Simulation summary

Formula	Symmetry	Functional	Remark	Alloy formation enthalpy from the Pbcn parent compounds PbO2 and GeO2 [meV/atom]
PbGe3O8	P2	SCAN	doubtful: it includes the strain energy of another functional's geometry	58.59